Compound  Symmetry  Case  Method  Remark  Result
monoclinic Ge2BiSbSe5  Cm  -  DFT (r2SCAN)  -  ΔHf -0.2 eV atom⁻¹
tetragonal TlHg2LiS4  I-42m  Au_Hg, substituted fraction x = 1/8  DFT-PBEsol  -  computed gap between the highest occupied and lowest unoccupied levels 0.000 eV
purple plague (AuAl2)  -  Ag_Al, substituted fraction x = 1/32  DFT-PBEsol  doubtful  density of states N(E) averaged over approximately EF ± 0.4 eV 0.342 states/eV per atom
AgBO2  I-42d  -  GW (G0W0 from HSE06)  -  computed max. energy gap near EF 3.357 eV; computed gap between the highest occupied and lowest unoccupied levels 3.357 eV
tetragonal Ru4WV5  P4/mmm  (101) surface, film thickness 11.7 Å  DFT-PBEsol  -  specific surface energy 3.2 J m⁻²
MgCu2SiSSe3  Cm  (010) surface, 4.0 Å film  PET-OMat-S+D3(BJ) (machine-learned potential)  -  specific surface energy 0.7 J m⁻²
orthorhombic La3GeS2  Immm  (010) surface, film thickness 8.9 Å  DFT-PBEsol  -  density of states N(E) averaged over approximately EF ± 0.2 eV 0.447 states/eV per atom
Ba4SrAu5  P4/mmm  (110) surface, 11.0 Å film  vdW-DF3-opt2  doubtful: it includes the strain energy of another functional's geometry  specific surface energy 0.6 J m⁻²
rhombohedral Sn2ZnNi4Y  R-3m  (11-20) surface, film thickness 10.5 Å  GAM  -  density of states N(E) averaged over approximately EF ± 0.2 eV 0.620 states/eV per atom
orthorhombic VK2Cl3F  Immm  (010) surface, film thickness 7.3 Å  r2SCAN+rVV10  not the ground state  highest spin moment of any atom 2.409 μ_B
orthorhombic Ir5Ta  Cmmm  -  MS0  -  density of states N(E) averaged over approximately EF ± 0.2 eV 0.584 states/eV per atom
Co2AsTe2  P63/mmc  sheet, 4 layers  r2SCAN+rVV10  -  cleavage energy 0.4 J m⁻²
tetragonal In5P4As  I-4  -  DFT-PBEsol  -  hole eff. mass (directional harmonic avg.) 0.083 m0; G_VRH 31.54 GPa; E_VRH 81.57 GPa; elastic stiffness c11 100.8 GPa; elastic stiffness c12 44.21 GPa
Al7Ag3  -  thin film exposing the (110) face, ≈12-Å-thick layer, film plane {551} in the underlying cubic frame, outermost Al exchanged for Co  hybrid DFT (HSE06)  -  density of states N(E) averaged over approximately EF ± 0.2 eV 0.252 states/eV per atom; spin polarization near the Fermi level -1.74 %; highest spin moment of any atom 1.942 μ_B
orthorhombic copper thiophosphate (Cu3PS4)  Pmn21  Hf_Cu (site 1 of 2), substituted fraction x = 1/12  hybrid DFT (HSE06)  -  computed max. energy gap near EF 0.523 eV; computed gap between the highest occupied and lowest unoccupied levels 0.408 eV; net spin magnetisation per cell 1 μ_B; highest spin moment of any atom 0.246 μ_B
orthorhombic Pb7Se4Te3  Immm  neutral Pb_Se (site 2 of 2), 28-atom simulation cell  hybrid DFT (HSE06)  -  computed gap between the highest occupied and lowest unoccupied levels 0.000 eV